1. KSbSeS (space group P1): r2SCAN+rVV10 calculated E_gap 1.5 eV
2. In3S4 (space group P3m1): r2SCAN with the coupling to phonons electronic specific heat coefficient γ calculated with r2SCAN 4.69 mJ/(mol K²)
3. SrBi4Ta2O11Te (space group Pmc21): r2SCAN formation energy -2.2 eV per atom
4. BNH (space group Cm): r2SCAN+D4 density ρ 1.60 g cm⁻³
5. BaEuF4 (space group I41/amd): r2SCAN, quasi-harmonic to first order mean linear thermal expansion coefficient at room temperature from r2SCAN 17.9 ×10⁻⁶ K⁻¹, mean linear CTE (300–1000 K, r2SCAN) 18.9 ×10⁻⁶ K⁻¹, r2SCAN-calculated mean Grüneisen constant at room temperature 1.67, (∂P/∂T)_V at room temperature (r2SCAN) 3.54 MPa/K
6. K2AuP (space group Cmcm), temperature: 600, bands: hse06, carriers: electrons, doping: 19: r2SCAN's bands fitted to HSE06's (with spin-orbit coupling) HSE06 band gap of the underlying bands, including spin–orbit coupling 1.41 eV
7. PbBi2Te2S2 (space group R-3m): HSE06 with spin-orbit coupling HSE06 band gap including spin–orbit coupling 0.35 eV, signed inversion gap at the HSE06 level (positive if normal, negative if inverted) -0.35 eV, topological bandgap Eg,topo (HSE06) 0.35 eV
8. Na6Cd9TiSn2O18 (space group C2): r2SCAN bulk modulus B 111 GPa